formula & space group & case & theory & remark & isotropic ⁹¹Zr HFCC [MHz] \\
\hline
ordered Hf0.5Zr0.5O2 & Pc, No. 7 & La replacing Hf complexed with W replacing Hf (LaHf–WHf), polar orthorhombic phase, Hf and Zr in alternate (001) planes, charge -1, spin 1, about C1 symmetry, nucleus: Zr with 7 O at 2.03 to 2.26 Å, 3.45 Å from the atom with the most spin & PBEsol on HSE06 geometries & hardly checked against measurements for such a metal; the isotropic part is numerically unsure by about 3 MHz; the isotropic part lacks core polarization & -6.93 \\
monoclinic ZrO2 & P21/c & Mo on Zr's site, charge +1, spin 1/2, about C1 symmetry, nucleus: Zr with 7 O at 2.05 to 2.27 Å, 3.43 Å from the atom with the most spin & r2SCAN on HSE06 geometries & hardly checked against measurements for such a metal; the isotropic part is numerically unsure by about 3 MHz; the isotropic part lacks core polarization; in a test radical the isotropic part was over 25% off the all-electron value & -14.8 \\